Computed values

- Mo at the Σ5 (310)[001] symmetric tilt grain boundary in fcc Rh, substituting on the most open Rh site, one solute atom per 0.91 nm²: r2SCAN (remark: this method missed its lab check) segregation energy from a substitutional site in bulk Rh (negative if bound) 0.33 eV